crystal & space group & theory & crystal density [g/cm^3] & formation energy ΔE_cp relative to the most competing phases [meV per atom] & cohesive energy [eV per atom] \\
\hline
Hf2ZrN4 & Cmcm & r²SCAN+rVV10 & 10.05 & -9 & 7.44 \\